Computed values

crystal  system  theory  remark  energy of the segregated solute minus that of the solute on a substitutional site in bulk NiAl [eV]
P substituting for Al at the Σ7 (321)[-111] symmetric tilt grain boundary in CsCl-type NiAl  solute replacing Al at 2.8 Å from the GB plane, coverage of 1 atom per 0.92 nm²  r2SCAN  not checked against measurements  -0.26